Calculated properties

compound & theory & remark & effective work function [eV] \\
\hline
a-Al$_{2}$O$_{3}$ with a crystalline Ta$_{3}$MoN$_{4}$ overlayer, with 2 O/nm² at the interface & r2SCAN meta-GGA & a learned potential made the glass; this method failed its lab check & 5.709 \\
a-HfO$_{2}$ with a largely disordered HfPt overlayer, with 4.5 O/nm² at the interface & r2SCAN meta-GGA & a learned potential made the glass; this method failed its lab check & 3.788 \\
crystalline NbScN2 on amorphous ZrO2 with 7 O/nm² between them & r2SCAN meta-GGA & a learned potential made the glass; this method failed its lab check & 4.626 \\
a-HfO$_{2}$ with a La$_{3}$Pt overlayer & r2SCAN meta-GGA & a learned potential made the glass; this method failed a lab check: effective work function on HfO₂ & 3.299 \\
a-Al$_{2}$O$_{3}$ with a crystalline ZrN overlayer, with 4.5 O/nm² at the interface & r2SCAN meta-GGA & a learned potential made the glass; this method failed its lab check & 4.452 \\
a-ZrO$_{2}$ with a crystalline Ni$_{3}$Ta overlayer & r2SCAN meta-GGA & a learned potential made the glass; this method failed its lab check & 3.997 \\
a-HfSiO$_{4}$ with a crystalline HfZrC$_{2}$ overlayer, with 7 O/nm² at the interface & r2SCAN meta-GGA & a learned potential made the glass; this method failed its lab check & 3.991 \\
crystalline HfWC2 on amorphous ZrO2 with 2 O/nm² between them & r2SCAN meta-GGA & a learned potential made the glass; this method failed its lab check & 4.427 \\
a-HfO$_{2}$ with a crystalline BeNi overlayer & r2SCAN meta-GGA & a learned potential made the glass; this method failed its lab check & 4.143 \\
a-HfO$_{2}$ with a Sr$_{3}$Nb overlayer & r2SCAN meta-GGA & a learned potential made the glass; this method failed a lab check: effective work function on HfO₂ & 3.253 \\
a-ZrO$_{2}$ with a CdTa overlayer & r2SCAN meta-GGA & a learned potential made the glass; this method failed a lab check: effective work function on HfO₂ & 3.842 \\
a-HfSiO$_{4}$ with a crystalline WC overlayer, with 2 O/nm² at the interface & r2SCAN meta-GGA & a learned potential made the glass; this method failed its lab check & 4.929 \\
a-Al$_{2}$O$_{3}$ with a HfRu overlayer & r2SCAN meta-GGA & a learned potential made the glass; this method failed a lab check: effective work function on HfO₂ & 3.637 \\
a-Al$_{2}$O$_{3}$ with a Ni$_{3}$Zr overlayer & r2SCAN meta-GGA & a learned potential made the glass; this method failed a lab check: effective work function on HfO₂ & 4.096 \\
a-Al$_{2}$O$_{3}$ with a largely disordered Ca overlayer, with 7 O/nm² at the interface & r2SCAN meta-GGA & a learned potential made the glass; this method failed its lab check & 3.119 \\
largely disordered Hf3Pt on amorphous HfO2 with 7 O/nm² between them & r2SCAN meta-GGA & a learned potential made the glass; this method failed its lab check & 3.538 \\
crystalline WAlN2 on amorphous ZrO2 & r2SCAN meta-GGA & a learned potential made the glass; this method failed its lab check & 3.889 \\
a-HfSiO$_{4}$ with an Ir$_{3}$Pb overlayer & r2SCAN meta-GGA & a learned potential made the glass; this method failed a lab check: effective work function on HfO₂ & 4.431 \\
a-ZrO$_{2}$ with a crystalline Hf$_{3}$ZrN$_{4}$ overlayer, with 4.5 O/nm² at the interface & r2SCAN meta-GGA & a learned potential made the glass; this method failed its lab check & 3.763 \\
crystalline Mo3AlC4 on amorphous Al2O3 with 7 O/nm² between them & r2SCAN meta-GGA & a learned potential made the glass; this method failed its lab check & 4.309 \\
a-Al$_{2}$O$_{3}$ with a MgW overlayer & r2SCAN meta-GGA & a learned potential made the glass; this method failed a lab check: effective work function on HfO₂ & 3.365 \\
a-ZrO$_{2}$ with a crystalline W$_{3}$MoN$_{4}$ overlayer, with 2 O/nm² at the interface & r2SCAN meta-GGA & a learned potential made the glass; this method failed its lab check & 4.181 \\
a-Al$_{2}$O$_{3}$ with a Ni$_{3}$Ta overlayer & r2SCAN meta-GGA & a learned potential made the glass; this method failed a lab check: effective work function on HfO₂ & 4.277 \\
a-Al$_{2}$O$_{3}$ with a crystalline Rh$_{3}$Pt overlayer, with 2 O/nm² at the interface & r2SCAN meta-GGA & a learned potential made the glass; this method failed its lab check & 5.641 \\